* Pt2Mo [Immm], -0.8% biaxial strain in the (100) plane: hybrid DFT (HSE06) calculated energy band gap 0.0 eV
* Al3Cu2 [P-3m1]: PET-OMat-S (machine-learned potential) mean atomic volume 15 Å^3/atom
* ordered Ta0.5Nb0.5Sb [Pmm2]: PET-MAD-S 1.6 (machine-learned potential) bulk modulus K 119 GPa
* PbVO2 [R-3m], +3% uniaxial strain along [1-100], other dimensions held: DFT (r2SCAN) (remark: without LO-TO splitting) highest-frequency Γ mode without LO–TO splitting 501 cm^-1
* CdBeMg4Te6 [Cm]: PET-OMat-S (machine-learned potential) mean atomic volume 33 Å^3/atom
* HfBaSb2O8 [C2/m]: r²SCAN+D3(BJ)-ATM mean atomic volume 17 Å^3/atom
* Ca2V2O7 (calcium pyrovanadate) [P-1], -1.5% uniaxial strain along [010]: DFT (r2SCAN) first-shell V bond distance (max.) 2.029 Å, mean ε_trans 0.157 %
* TaNb3CN [Imm2]: DFT (PBEsol) (remark: doubtful) electron-phonon coupling strength λ 1.099, mean free path of electrons at 300 K 1.307 nm
* MoSi2-type Zr2Pd [I4/mmm]: hybrid DFT (HSE06) E_f -0.6 eV per atom
* HgPdTl2Cl6 [C2/m], +4.5% shear strain between [001] and [010]: DFT (r2SCAN) static dielectric constant ε_0 11
* TaLa2NaO6 [R3]: DFT (PBEsol) elastic constant C33 73.54 GPa, elastic constant C44 45.57 GPa, ν (Hill average) 0.229, polycrystalline longitudinal sound velocity 4.384 km/s, polycrystalline shear wave velocity 2.599 km/s, Debye temperature derived from elastic moduli 355.3 K
* GeP2 (germanium diphosphide) [Pa-3]: PET-OMAD-S (machine-learned potential) mean atomic volume 17 Å^3/atom
* Ta4AlGe [I422]: DFT (r2SCAN) average DOS within approximately ±0.2 eV of the Fermi level 0.550 states/eV per atom, direction-averaged Drude plasma frequency 3.592 eV, in-plane Drude plasma frequency 2.704 eV, Drude plasma energy ħω_p along the c axis 4.908 eV, direction-averaged ρλ 15.75 10⁻¹⁶ Ω m², bulk resistivity × MFP, basal plane 25.62 10⁻¹⁶ Ω m²
* ordered In0.5Ga0.25Al0.25P [Pm]: evGW0@r²SCAN calculated energy band gap 2.0 eV; vs experiment: In0.5Ga0.25Al0.25P (alloy, F-43m): band gap 2.25 eV (disordered alloy, at direct-indirect crossover composition)
* GaZn2Cd [P4/mmm]: DFT (PBEsol) (remark: doubtful) ⟨v_F⟩ 11.54 10⁵ m/s
* ordered PtSi0.75Ge0.25 [Pm]: DFT (r2SCAN) mean atomic volume 15 Å^3/atom